Simulation summary

Within r2SCAN+rVV10, N₂O adsorbed on α-cristobalite SiO₂(101) with 4.9 Si-CH₃ per nm² (undissociated, 0.61 molecules/nm²) (remark: not checked against measurements; at best metastable, as a reacted form is lower in r2SCAN+rVV10) is found to have an adsorption energy (negative if bound) of -0.24 eV.

TiCl₄ on clean monoclinic HfO₂(1̄11) (undissociated, 0.76 molecules/nm²) was studied in r2SCAN+rVV10 (remark: not checked against measurements), where its adsorption energy (negative if bound) equals -3.10 eV.